hybrid DFT (HSE06) predicts that the (100) surface of GdOCl (space group P4/nmm) (7.8 Å film) has a calculated band gap of 5.51 eV.